Within BEEF-vdW, monoclinic In2Au3Pd in No. 12 (remark: doubtful: it includes the strain energy of another functional's geometry) is found to have a formation energy from the elements of -0.12 eV/atom.